Calculated properties

Within r²SCAN, the (100) face of cubic ordered Cu₃Ta₀.₅Nb₀.₅Te₄ (F4̄3m, cubic) is found to have an ionization potential of 4.55 eV.
Within r²SCAN, trigonal AlSi₃C₃N (P3m1, trigonal) (temperature: 300) is found to have a lattice thermal conductivity in its best direction at 300 K by the Boltzmann equation in r2SCAN of 351.04 W/(m K), a mean lattice thermal conductivity with one isotope of each element at 300 K by the Boltzmann equation in r2SCAN of 329.72 W/(m K), a share of the heat-carrying phonons' scattering that is by four-phonon collisions at 300 K by the Boltzmann equation in r2SCAN of 1.3 %, a free path beyond which half of the heat is carried at 300 K by the Boltzmann equation in r2SCAN of 530.2 nm, a lattice thermal conductivity along a at 300 K by the Boltzmann equation in r2SCAN of 351.04 W/(m K) and a lattice thermal conductivity along b at 300 K by the Boltzmann equation in r2SCAN of 351.04 W/(m K).
Cd2ZnS3 (Imm2) was studied in G0W0 from r2SCAN (with r2SCAN's spin-orbit coupling added), where its calculated excess of the least direct gap over the band gap by G0W0 with spin-orbit coupling equals 0.00 eV.
Within HSE, tetragonal CaLaH₃F₂ (P4̄m2, tetragonal) is found to have a scattering efficiency of the strongest Raman line above 50 cm⁻¹ in HSE06 of 147.0 10⁻⁹ per cm and steradian, a scattering efficiency of all the Raman lines above 50 cm⁻¹, longitudinal ones aside, in HSE06 of 615.3 10⁻⁹ per cm and steradian, a share of the strongest Raman line in the spectrum's area, in HSE06 of 24 % and a highest vibration at Γ, without the longitudinal shift, in HSE06 of 1047 cm⁻¹.